Calculated properties

| formula | space group | system | functional | shortest interatomic distance from O in the bulk crystal (charge state 0) [angstrom] | Löwdin atomic charge on O in the bulk (q = 0) [e] | relaxation volume in the bulk, charge state 0 [Å^3] |
|---|---|---|---|---|---|---|
| BAs | F-43m | O_i at the 90° B-core Shockley partial, Burgers vector 1/6⟨112⟩, line along ⟨110⟩, glide plane (111), core structure: glide set, with the double-period reconstruction, one defect per 13.5 Å of line | r²SCAN | 1.38 | -0.59 | 12.5 |